Calculated properties

Within PET-OMat-S+D3(BJ) (machine-learned potential), the (001) surface of Ge3Si (P2_1/m) (hydrogen-terminated film, 13.0 Å thick) is found to have a surface energy γ relative to the bulk crystal and gas-phase H2 of 0.392 J m-2. Within r2SCAN+rVV10, the (100) surface of Ge5Si (P2_1) (hydrogen-terminated film, 11.8 Å thick) (remark: doubtful: it includes the strain energy of another functional's geometry) is found to have a surface energy γ relative to the bulk crystal and gas-phase H2 of 0.392 J m-2. The (100) surface of Ge-III (hydrogen-terminated film, 5.9 Å thick) was studied in DFT-r2SCAN, where its surface energy γ relative to the bulk crystal and gas-phase H2 equals 0.360 J m-2. The (101) surface of SnGe2 (I41/amd) (8.2 Å film, hydrogen-capped) was studied in DFT-HSE06 (remark: doubtful: it includes the strain energy of another functional's geometry), where its surface energy γ relative to the bulk crystal and gas-phase H2 equals 0.323 J m-2. The (10-10) surface of GeSn (P6_3/mmc) (hydrogen-terminated film, 11.2 Å thick) was studied in DFT-PBEsol, where its surface energy γ relative to the bulk crystal and gas-phase H2 equals 0.370 J m-2. Within vdW-DF2, the (010) surface of Ge2SiSn (Pmc2_1) (hydrogen-terminated film, 21.3 Å thick) (remark: doubtful: it includes the strain energy of another functional's geometry) is found to have a surface energy γ relative to the bulk crystal and gas-phase H2 of 0.384 J m-2. Within MACE-MPA-0 (machine-learned potential), the (001) surface of SiSn (Pnnm) (10.6 Å film, hydrogen-capped) is found to have a surface energy γ relative to the bulk crystal and gas-phase H2 of 0.209 J m-2. The (001) surface of Ge3Sn (Cmcm) (hydrogen-terminated film, 4.2 Å thick) was studied in DFT-PBEsol, where its surface energy γ relative to the bulk crystal and gas-phase H2 equals 0.343 J m-2.